r²SCAN+SOC run on Nb2WCo9 in #123, Nb-site Ta, 1 in 8 finished: density of electronic states g(E) within roughly 0.4 eV on either side of the Fermi level = 0.788 states/eV per atom